According to DFT-LDA, Ti on the vanadium site in vanadium tungsten tantalum carbide (VWTaC3) [P3m1] (1 in 4) (remark: doubtful: it includes the strain energy of another functional's geometry) has a substitution energy of -1.23 eV.